First-principles data

A Zr atom (in C11H24N3Zr; bonded to 3 N and 5 C, and to O of the surface) of reacted ZrCp(NMe2)3 (turned into C11H24N3Zr (with H from the slab, on O)) on amorphous SiO2 with a surface OH density of 4.1 nm⁻² (0.69 nm⁻² coverage) was studied in r2SCAN ΔSCF on r2SCAN+rVV10 geometries (remark: its lab check passed, but had no case like this; one small patch, and a learned potential made the glass; the surface is metastable, as it has a lower form; its calibration, in a metal, may not carry over; other products may be lower; less sure for a transition metal in a compound), where its Zr 3d5/2 binding energy (referenced to the vacuum level of the adsorbate-free surface, calibrated to one measured line) equals 185.95 eV.
Within r2SCAN ΔSCF on r2SCAN+rVV10 geometries, a surface Zr atom (bonded to 6 O, and to S of the adsorbate; 1.1 Å below the adsorbate-free surface's top heavy atom) beside intact adsorbed EtSH on clean monoclinic ZrO2(-111) surface (0.75 nm⁻² coverage) (remark: its lab check passed, but had no case like this; its calibration, in a metal, may not carry over; less sure for a transition metal in a compound) is found to have a Zr 3d5/2 binding energy (referenced to the vacuum level of the adsorbate-free surface, calibrated to one measured line) of 186.82 eV.
Within PBEsol ΔSCF on r2SCAN+rVV10 geometries, a Zr atom (bonded to 4 Cl, and to O of the surface) of intact adsorbed ZrCl4 on TiN(111), with a full layer of O in the places of the next N, and H on one O in three (coverage 1.08 per nm²) (remark: its lab check passed, but had no case like this; an idealized termination; its calibration, in a metal, may not carry over; less sure for a transition metal in a compound) is found to have a binding energy of the Zr 3d5/2 photoemission line (zero at the Fermi level, calibrated using one measured line) of 181.30 eV.